{"formula": "InGaZnO4 in the amorphous phase", "case": "O atom (of a hydroxyl; neighbours Ga at 2.00 Å (which has 5 O), Zn at 2.04 Å (5 O), In at 2.31 Å (5 O); H at 0.972 Å; 0.97 Å from the defect) at interstitial H (charge -1; as a hydroxyl; nearest metals Ga at 2.3 Å, Ga at 2.4 Å, Zn at 2.4 Å, In at 2.6 Å and Zn at 2.7 Å)", "xc": "LAK on r2SCAN geometries", "remark": "such values missed their lab check; a learned potential made the glass; it may ionize in a larger cell; metals trap two of the electrons, and in HSE06 such forms are almost never as stable as charge +1; includes a lasting rearrangement of the glass", "¹⁷O quadrupolar coupling constant C_Q [MHz]": -6.97, "quadrupolar asymmetry parameter ηQ": 0.28}